r²SCAN+rVV10 predicts that the reaction O-H* + Co(MeCp)2 → O-Co(MeCp)* + MeCpH (first ligand exchange) on OH-terminated α-cristobalite SiO₂(101), 4.9 single SiOH/nm² (surface supercell of 1.63 nm²) (remark: its electronic state is in doubt) has a change in zero-point energy from the separated reactants to the separated products of -0.04 eV.
ωB97X-D3(BJ) predicts that gaseous SbCl2(NiPr2)⁻ (doublet, anion of: dichloro(diisopropylamido)antimony) has a Hirshfeld charge on Sb of 0.29 e, a Hirshfeld charge per Cl atom of -0.46 e, a ligand charge (Hirshfeld), diisopropylamido of -0.36 e, an integrated spin density on the Sb atom (Hirshfeld partitioning) of 0.77, a Hirshfeld spin population ρ_spin of each Cl of 0.04 and a Hirshfeld spin population on the N(iPr)2 ligand of 0.14.
r²SCAN+rVV10 predicts that SiMe3Cl adsorbed on Pt(111), with a quarter layer of O in fcc hollows (2×2) (coverage 0.94 per nm², reacted: split into SiC3H9 (on O) and Cl (on Pt), 1 Si-Cl bond opened) (remark: not checked against measurements; other products may be lower) has a reaction energy for chemisorption from the gas, with reaction at the surface (negative = exothermic) of -1.35 eV.
r²SCAN on HSE06 geometries gives a pair made of yttrium replacing aluminum and gallium replacing aluminum in alpha-Al₂O₃ (charge +1, spin 1/2, about C1 symmetry, nucleus: Al with 6 O at 1.84 to 1.98 Å, 1.87 Å from the atom with the most spin) (remark: the isotropic part lacks core polarization) a ²⁷Al Fermi contact coupling A_iso of -17.4 MHz and a b(²⁷Al) = (A_∥ − A_iso)/2 of 0.64 MHz.
r²SCAN + Kubo-Greenwood on PBEsol geometries gives the amorphous phase of Ru₃₆Mo₂₄N₄₀ (melt-quench model, fixed atomic positions) (remark: this method missed its lab check on glasses; some light atoms bonded to each other; not fully relaxed; a learned potential made the glass) a ρ_0 of 196 μΩ-cm.
optB88-vdW//rev-vdW-DF2 predicts that CHCHN* dissociation to C₂H₂* + N* on the CoSi₂(110) surface exposing both Co and Si (remark: not checked against measurements) has a reaction energy E_rxn, non-interacting separate adsorbates of 0.38 eV.
HSE06 on r²SCAN geometries gives an O atom (neighbours Ga at 1.87 Å (which has 3 O), Ga at 1.95 Å (5 O), Ga at 1.95 Å (4 O); 1.91 Å from the defect) at an O vacancy with one H 3.0 Å away (charge 0; as H on metal; the missing O was bonded to 3 Ga; the metals nearest to the vacant site are Ga at 1.2 Å, Ga at 1.8 Å, Ga at 2.5 Å, Ga at 3.1 Å and Ga at 3.2 Å) in Ga₂O₃ in the amorphous phase (remark: a learned potential made the glass; this form is never the stable one in HSE06) a s-orbital spin population in the atom's PAW sphere of 0.004 electrons and a p-orbital spin population in the atom's PAW sphere of 0.073 electrons.
PBEsol ΔSCF on r²SCAN+rVV10 geometries gives an O atom (bonded to C, and to La of the surface; accepting an H bond from O) of intact adsorbed HCOOH on hydroxyl-covered hexagonal La₂O₃(0001) bearing 10.0 OH groups per square nanometer (at a coverage of 0.83/nm²) (remark: its lab check passed, but had no case like this; one of several forms of this termination; the surface is metastable, as it has a lower form; the substrate's O line converged slowly; at best metastable, as a reacted form is lower; a bond of the surface opens; a little less sure, as it converged slowly) an O 1s relative binding energy (substrate line set to zero) of 2.20 eV.